Calculated properties

| formula | space group | case | theory | S (900 K, doping 1e+18 cm⁻³) [μV/K] | S (900 K, doping 1e+19 cm⁻³) [μV/K] | S (900 K, doping 1e+20 cm⁻³) [μV/K] | S (900 K, doping 1e+21 cm⁻³) [μV/K] |
|---|---|---|---|---|---|---|---|
| GeF3 | Fm-3m | electrons | r²SCAN with spin–orbit coupling | -674 | -476 | -282 | -112 |
| KNaS | Pnma | holes | r²SCAN with spin–orbit coupling | 835 | 636 | 439 | 246 |